At the DFT-r2SCAN level, orthorhombic InMg2Ba5 (space group Pbam) shows a magnetic moment of 0.00 μB/atom.
At the DFT-r2SCAN level, Cs2AgPbF6 (space group Fm-3m) shows a magnetic moment of 0.00 μB/atom.
At the r²SCAN+U level, Na3Ag3CoCl8 (space group R-3m) shows a magnetic moment of 0.00 μB/atom.
According to DFT-r2SCAN, SrTiPt (space group P4/nmm) has a magnetic moment of 0.00 μB/atom.
According to r²SCAN+U+rVV10, trigonal ordered NiI0.5Br1.5 (space group P-3m1) has a magnetic moment of 0.00 μB/atom.
According to r²SCAN+rVV10, monoclinic PaAc2Cs2S6 (space group C2/m) has a magnetic moment of 0.09 μB/atom.
At the r²SCAN+rVV10 level, monoclinic ReCsCl6 (space group C2/c) shows a magnetic moment of 0.25 μB/atom.
At the DFT-r2SCAN level, tetragonal EuK2P4O12 (space group I-4) shows a magnetic moment of 0.37 μB/atom.